First-principles data

MgAg (100) [Pm-3m] on top of SrN2O6 (100) [Pa-3] by r²SCAN+rVV10 with HSE06 band edges (remark: this method failed a lab check: a barrier's change between two metals on one substrate) → electron injection barrier 0.895 eV, hole injection barrier 4.89 eV
MgAu (110) [Pm-3m] on VIr3 (110) [Pm-3m] by r²SCAN+rVV10 → work of separation W_sep 3.56 J/m2, closest atomic contact across the interface 2.65 angstrom, V_CPD -0.597 eV
Pt3Sn (111) coating on ZnTiO3 (0001) by r²SCAN+rVV10 (remark: this method failed a lab check: a work of adhesion's change between two substrates) → work of separation W_sep 1.21 J/m2, effective work of adhesion min(W_sep, 2γ_metal) 1.21 J/m2, equilibrium wetting angle θeq 107 degrees
Li3TaO4 (001) [C2/c] on BaSnO3 (100) [Pm-3m] by r²SCAN+rVV10 → work of separation W_sep 2.37 J/m2, closest atomic contact across the interface 2.08 angstrom, interfacial dipole shift 0.399 eV
Ca3SnO (110) [Pm-3m] on Ba2ZnBi2 (010) [Ibam] by r²SCAN+rVV10 → work of separation W_sep 0.513 J/m2, closest atomic contact across the interface 3.27 angstrom, interfacial dipole shift -0.265 eV
Ca2Pt3O8 (No. 166) by r²SCAN → misfit strain for the best symmetry-preserving match to 4H-SiC(0001) 1.1 %, area of the smallest cell lattice-matched to 4H-SiC(0001) to within 2% 33 Å², ε_misfit on 4H-SiC(0001) (best simple match with symmetry retained) 1.1 %, strain ε of the best simple epitaxial fit to 4H-SiC(0001) 1.1 %
Pm-3m BaZrO3(110) on R-3m NaInSe2(10-14) by r²SCAN+rVV10 → work of separation W_sep 0.701 J/m2, closest atomic contact across the interface 2.16 angstrom, interfacial dipole shift -0.586 eV
WSe2/InSe bilayer by r²SCAN+rVV10 with HSE06 band edges → conduction band offset of WSe2 with respect to InSe 0.521 eV